DFT-PBEsol predicts that a suspended (101̄0)-oriented film, 2.98 nm in thickness, of Co [P6₃/mmc, hexagonal] (28 atomic layers, both faces Co-terminated and cut 0.71 Å above the next layer, 300 K, current along [1-210], by projection on atomic spheres) (remark: a lower magnetic state may have been missed) has a share of the ballistic conductance (layer 1 from the top) of 4.1 %, a share of the ballistic conductance (layer 2 from the top) of 3.6 %, a share of the ballistic conductance (layer 3 from the top) of 3.7 %, a share of the ballistic conductance (layer 4 from the top) of 3.4 %, a share of the ballistic conductance (layer 5 from the top) of 3.5 % and a share of the ballistic conductance (layer 6 from the top) of 3.4 %.